Simulation summary

Bi2O2S (space group I4/mmm), in the unit cell of Bi2O2Se; HSE06; calculated energy gap: 1.3 eV